LDA gives hafnium-alloyed rutile TiO2 containing 4 Hf in place of Ti per 8 formula units (one quasi-random cell, stress-free, space group Cm, the ideal rutile cell's axes a ≤ b, single domain at 0 K and fixed strain) (remark: the same calculation in r2SCAN+rVV10 missed its lab check; the cell is polar, so this may be a frozen ferroelectric's response; undoped rutile TiO2 comes out much too soft) a large-signal ε_r (E ∥ c, ±1 MV/cm) of 93.2, a P_ind (1 MV/cm, c axis, stiffer polarity) of 7.80 μC cm⁻², an energy storage density at 1 MV/cm in the stiffer direction along the c axis of 3.81 J/cm³, a polarization change ΔP from 0 to 1 MV/cm along the softer of the ±c directions of 8.53 μC cm⁻² and a stored energy density at 1 MV/cm along c (softer field polarity) of 4.28 J/cm³.